DFT results

Ba3FeNb2O9 [P-3m1], Hf replacing Nb, 1 of 6 replaced by DFT (PBEsol) => substitutional energy -1.60 eV
NbAu2 [P6/mmm], Li substituting for Nb, 1 in 9 by r2SCAN meta-GGA (remark: doubtful) => substitutional energy -0.07 eV
1T-stannic sulfide, Se replacing Sn, 1 of 9 replaced by r2SCAN+rVV10 => substitutional energy 2.58 eV
La2Pt4Ga3Si [C222], Hg substituting for Ga (5-fold site), 1 in 9 by r2SCAN meta-GGA => substitutional energy 1.32 eV